Simulation summary

formula; case; theory; remark; result
gas-phase reaction Al(CH3CH(CH3)O)(CH3)2 + Si(OH)(OSiH3)3 → Al(CH3)2(OH) + Si(OSiH3)3(OCH(CH3)2); "second reactant: a molecular model of a lone silanol; surface modeled: silica"; collision-limit rate theory on ωB97M-V//ωB97X-D3(BJ); "not checked against measurements; no saddle was found, and the real rate may be far lower"; "log₁₀ of the upper-bound fraction of reactive collisions at 100 °C (infinite-pressure limit) -0.3; log₁₀ of the upper-bound fraction of reactive collisions at 200 °C (infinite-pressure limit) -0.4; log₁₀ of the upper-bound fraction of reactive collisions at 300 °C (infinite-pressure limit) -0.5; log₁₀ of the upper-bound fraction of reactive collisions at 400 °C (infinite-pressure limit) -0.6"
gas-phase ligand exchange via proton transfer Al(CH3)2Cl + (CH3)2NNH2 → Al(CH3N(CH3)NH)(CH3)2 + HCl; -; collision-limit rate theory on ωB97M-V//ωB97X-D3(BJ); "this method missed its lab check on rates; no saddle was found, and the real rate may be far lower; the pair may be trapped as a complex"; "log₁₀ of the upper-bound fraction of reactive collisions at 100 °C (infinite-pressure limit) -10.9; log₁₀ of the upper-bound fraction of reactive collisions at 200 °C (infinite-pressure limit) -8.9; log₁₀ of the upper-bound fraction of reactive collisions at 300 °C (infinite-pressure limit) -7.6; log₁₀ of the upper-bound fraction of reactive collisions at 400 °C (infinite-pressure limit) -6.7"
ligand-exchange channel of the gas-phase RhCl(PF3)2 + SiH3N(CH3)2 reaction leading to Rh(N(CH3)2)(PF3)2 + SiH3Cl; -; collision-limit rate theory on ωB97M-V//ωB97X-D3(BJ); "not checked against measurements; no saddle was found, and the real rate may be far lower"; "log₁₀ of the upper-bound fraction of reactive collisions at 100 °C (infinite-pressure limit) -5.8; log₁₀ of the upper-bound fraction of reactive collisions at 200 °C (infinite-pressure limit) -4.8; log₁₀ of the upper-bound fraction of reactive collisions at 300 °C (infinite-pressure limit) -4.2; log₁₀ of the upper-bound fraction of reactive collisions at 400 °C (infinite-pressure limit) -3.7"
the gas-phase ligand exchange HfF4 + SiH3N(CH3)2 → Hf(N(CH3)2)F3 + SiH3F; -; collision-limit rate theory on ωB97M-V//ωB97X-D3(BJ); "not checked against measurements; no saddle was found, and the real rate may be far lower; a second search found a slower path, over a saddle"; "log₁₀ of the upper-bound fraction of reactive collisions at 100 °C (infinite-pressure limit) -3.2; log₁₀ of the upper-bound fraction of reactive collisions at 200 °C (infinite-pressure limit) -2.5; log₁₀ of the upper-bound fraction of reactive collisions at 300 °C (infinite-pressure limit) -2.1; log₁₀ of the upper-bound fraction of reactive collisions at 400 °C (infinite-pressure limit) -1.8"
gas-phase ligand exchange CoCp2 + AlH3 → CoHCp + AlH2Cp; -; collision-limit rate theory on ωB97M-V//ωB97X-D3(BJ); "not checked against measurements; no saddle was found, and the real rate may be far lower; needs a change of spin, so may be far slower"; "log10 of an upper bound on the reaction probability per collision (100 °C, quartet path, high-pressure limit) -6.9; log10 of an upper bound on the reaction probability per collision (200 °C, quartet path, high-pressure limit) -4.8; log10 of an upper bound on the reaction probability per collision (300 °C, quartet path, high-pressure limit) -3.4; log10 of an upper bound on the reaction probability per collision (400 °C, quartet path, high-pressure limit) -2.4"
MoBr4 + BH3 → MoHBr3 + BH2Br (gas-phase ligand exchange); -; collision-limit rate theory on ωB97M-V//ωB97X-D3(BJ); "not checked against measurements; no saddle was found, and the real rate may be far lower"; "log₁₀ of the upper-bound fraction of reactive collisions at 100 °C (infinite-pressure limit) -1.6; log₁₀ of the upper-bound fraction of reactive collisions at 200 °C (infinite-pressure limit) -0.9; log₁₀ of the upper-bound fraction of reactive collisions at 300 °C (infinite-pressure limit) -0.5; log₁₀ of the upper-bound fraction of reactive collisions at 400 °C (infinite-pressure limit) -0.3"
gas-phase ligand exchange between Ni(TMEDA)Cl2 and AlH(CH3)2 to give NiH(TMEDA)Cl and Al(CH3)2Cl; tmeda: tetramethylethylenediamine; collision-limit rate theory on ωB97M-V//ωB97X-D3(BJ); "not checked against measurements; no saddle was found, and the real rate may be far lower; a ground state's spin is unsure"; "log₁₀ of the upper-bound fraction of reactive collisions at 200 °C (infinite-pressure limit) -0.1; log₁₀ of the upper-bound fraction of reactive collisions at 300 °C (infinite-pressure limit) -0.1; log₁₀ of the upper-bound fraction of reactive collisions at 400 °C (infinite-pressure limit) -0.1"
In(CH3)3 + Al(C2H5)3 → In(C2H5)(CH3)2 + Al(C2H5)2(CH3) (gas-phase ligand exchange); -; collision-limit rate theory on ωB97M-V//ωB97X-D3(BJ); "not checked against measurements; no saddle was found, and the real rate may be far lower"; "log₁₀ of the upper-bound fraction of reactive collisions at 300 °C (infinite-pressure limit) -0.1; log₁₀ of the upper-bound fraction of reactive collisions at 400 °C (infinite-pressure limit) -0.1"
gas-phase reaction HfI4 + SiH3OSiOSiH3 → Hf(SiI(OSiH3)2)I3; "second reactant: a molecular model of a twofold Si, which is a silylene; surface modeled: silica"; collision-limit rate theory on ωB97M-V//ωB97X-D3(BJ); "not checked against measurements; no saddle was found, and the real rate may be far lower; the new group bends back onto the metal, which a surface may not allow; one step's saddle wasn't found in DFT; the bond is only partly broken in the product"; "log₁₀ of the upper-bound fraction of reactive collisions at 200 °C (infinite-pressure limit) -0.3; log₁₀ of the upper-bound fraction of reactive collisions at 300 °C (infinite-pressure limit) -1.0; log₁₀ of the upper-bound fraction of reactive collisions at 400 °C (infinite-pressure limit) -1.7"
gas-phase ligand exchange Ni(CH2CHCH2)Cp + AlI3 → NiCpI + Al(CH2CHCH2)I2; -; collision-limit rate theory on ωB97M-V//ωB97X-D3(BJ); "not checked against measurements; no saddle was found, and the real rate may be far lower; needs a change of spin, so may be far slower"; "log10 of an upper bound on the reaction probability per collision (100 °C, triplet path, high-pressure limit) -2.2; log10 of an upper bound on the reaction probability per collision (200 °C, triplet path, high-pressure limit) -1.4; log10 of an upper bound on the reaction probability per collision (300 °C, triplet path, high-pressure limit) -1.0; log10 of an upper bound on the reaction probability per collision (400 °C, triplet path, high-pressure limit) -0.7"
gas-phase reaction Al(CH3CH(CH3)O)(CH3)2 + Si(NH2)(OSiH3)3 → Al(NHSi(OSiH3)3)(CH3)2 + CH3CH(CH3)OH; "second reactant: a molecular model of an amino group on oxide; surface modeled: silicon oxynitride"; collision-limit rate theory on ωB97M-V//ωB97X-D3(BJ); "not checked against measurements; no saddle was found, and the real rate may be far lower; the pair has a much lower bound form, so the molecule may stay on the site instead; the new group bends back onto the metal, which a surface may not allow"; "log₁₀ of the upper-bound fraction of reactive collisions at 100 °C (infinite-pressure limit) -6.1; log₁₀ of the upper-bound fraction of reactive collisions at 200 °C (infinite-pressure limit) -5.2; log₁₀ of the upper-bound fraction of reactive collisions at 300 °C (infinite-pressure limit) -4.6; log₁₀ of the upper-bound fraction of reactive collisions at 400 °C (infinite-pressure limit) -4.2"
the gas-phase ligand exchange Ni(CH2CHCH2)2 + BH3 → NiH(CH2CHCH2) + BH2CH2CHCH2; -; collision-limit rate theory on ωB97M-V//ωB97X-D3(BJ); "not checked against measurements; no saddle was found, and the real rate may be far lower"; "log₁₀ of the upper-bound fraction of reactive collisions at 100 °C (infinite-pressure limit) -13.3; log₁₀ of the upper-bound fraction of reactive collisions at 200 °C (infinite-pressure limit) -10.0; log₁₀ of the upper-bound fraction of reactive collisions at 300 °C (infinite-pressure limit) -7.8; log₁₀ of the upper-bound fraction of reactive collisions at 400 °C (infinite-pressure limit) -6.3"